Calculated properties

| Compound | Symmetry | System | Method | Calculated largest gap near EF [eV] | Calculated occupied-unoccupied gap [eV] |
|---|---|---|---|---|---|
| Sc2InGaO6 | R3 | Cd-for-Ga substitution (Cd_Ga), 1 out of 4 | DFT (PBEsol) | 2.865 | 0.000 |